Calculated properties

cubic PtGeSe (210) in P2_13, no. 198 was studied in r2SCAN+rVV10, where its γ_surf equals 1.53 J/m^2.
Within r2SCAN+rVV10, tetragonal Ga2Te5 (211) in P4/mcc, no. 124 is found to have a γ_surf of 0.24 J/m^2.
oP10-CrB4 (101) (without spin polarization) was studied in r²SCAN, where its γ_surf equals 2.45 J/m^2.
The (310) surface of Mg3GaO in Pm-3m was studied in PBEsol, where its γ_surf equals 0.95 J/m^2.
tetragonal Zn2Co4MnTi (113) in P4/mmm, no. 123 was studied in PBEsol, where its γ_surf equals 2.63 J/m^2.
Within r2SCAN+rVV10, the (101) surface of K2NaAgAl4S8 in P21/c is found to have a γ_surf of 0.69 J/m^2.
Within r²SCAN, cubic Co4Cu3NaO12 (100) in Im-3, no. 204 is found to have a γ_surf of 1.20 J/m^2.
Within r²SCAN, triclinic CoFe2P6 (001) in P-1, no. 2 (without spin polarization) is found to have a γ_surf of 1.45 J/m^2.
trigonal Ag2Li4Te3 (01-13) in P-3m1, no. 164 was studied in r2SCAN+D4, where its γ_surf equals 0.37 J/m^2.
orthorhombic AlSiCN (130) in Pmn2_1, no. 31 was studied in r²SCAN, where its γ_surf equals 2.55 J/m^2.
Within r²SCAN, hexagonal Ru3W (10-13) in P6_3/mmc, no. 194 is found to have a γ_surf of 2.93 J/m^2.
Within r²SCAN, monoclinic Ir8V2Nb3Ta3Ge8 (001) in Pm, no. 6 is found to have a γ_surf of 2.32 J/m^2.
Within r²SCAN, orthorhombic IrRhZr2GeTe (101) in Pmm2, no. 25 (remark: may be polar) is found to have a γ_surf of 1.56 J/m^2.
Within r2SCAN+rVV10, orthorhombic ThLiSb2 (130) in Pbcm, no. 57 is found to have a γ_surf of 0.95 J/m^2.
Within r²SCAN, the (011) surface of K5Te in Pmmn is found to have a γ_surf of 0.11 J/m^2.
Within r2SCAN+rVV10, trigonal Sn2Na2Rb2Sb2BrCl (10-14) in P-3m1, no. 164 is found to have a γ_surf of 0.44 J/m^2.
The (111) surface of Nb4NiGe in I422 (no spin) was studied in r²SCAN, where its γ_surf equals 2.47 J/m^2.
Within r²SCAN, triclinic HfGeBr4Cl2 (001) in P1, no. 1 is found to have a γ_surf of 0.02 J/m^2.
triclinic Ba4LiGe2ON5 (01-2) in P-1, no. 2 was studied in r²SCAN, where its γ_surf equals 0.54 J/m^2.
The (111) surface of Li2AuSn in F-43m was studied in r²SCAN, where its γ_surf equals 0.61 J/m^2.
orthorhombic AlGd2SbO7 (301) in Imma, no. 74 was studied in r²SCAN (remark: may be polar), where its γ_surf equals 1.27 J/m^2.
Within r²SCAN, hexagonal NbS (21-31) in P-6m2, no. 187 is found to have a γ_surf of 1.05 J/m^2.
Within r²SCAN, hexagonal Mo2ScB4P (11-26) in P-6m2, no. 187 is found to have a γ_surf of 2.09 J/m^2.
The (100) surface of Cs3BiTe3 in C2/c was studied in r2SCAN+rVV10, where its γ_surf equals 0.20 J/m^2.